Simulation summary

We ran DFT-PBEsol on orthorhombic antipolar HfO2 (space group No. 61, Pbca) containing beryllium on 3.12% of its cation sites and charge-balancing oxygen vacancies on 1.56% of its O sites (epitaxially strained to the (111) plane of the polar phase at 0% biaxial strain, in its own lowest-energy orientation, single Hf31BeO63 SQS) (remark: not checked against measurements) and found that its energy relative to the polar orthorhombic Pca2_1 film is -9.6 meV per formula unit.
When the Ca-N pair (CaGa–NO) in monoclinic gallia (charge +3, spin 1/2, on the O site with 3 Ga at a mean 1.91 Å and the Ga site with 6 O at a mean 2.00 Å, about C1 symmetry, nucleus: N with 2 O at 1.33 to 1.36 Å and 1 Ga at 2.24 Å, part of the defect and with the most spin) is calculated with DD-PBE0 on HSE06 geometries, the a_iso(¹⁴N) is 43.7 MHz, the dipolar hyperfine coupling T of ¹⁴N (A∥ = A_iso + 2T) is 38.9 MHz, the ¹⁴N nuclear quadrupole coupling constant is 4.50 MHz and the ∫(ρ↑ − ρ↓) dV over the atom's Voronoi cell is 0.645 electrons.
We ran r2SCAN on HSE06 geometries on a Hf-on-Al substitution (HfAl) in theta-aluminium oxide (C2/m) (charge 0, spin 1/2, on the Al site with 6 O at a mean 1.93 Å, about Cs symmetry, nucleus: O with 2 Al at 1.76 to 1.81 Å and 1 Hf at 2.04 Å, 2.04 Å from the atom with the most spin, mean of 2 alike) and found that its e²qQ/h for ¹⁷O is -1.27 MHz and its ∫(ρ↑ − ρ↓) dV over the atom's Voronoi cell is 0.079 electrons.
When aqueous [WO(C2HO4)(C2O4)2(H2O)]⁻ (pentagonal bipyramidal, singlet, ligand bound by 5 carboxyl O, protonated at carboxyl O; ligand, in any protonation state: oxalate) is calculated with B3LYP-D4/C-PCM with no outer waters, the highest vibrational wavenumber in the harmonic approximation is 3752 cm-1.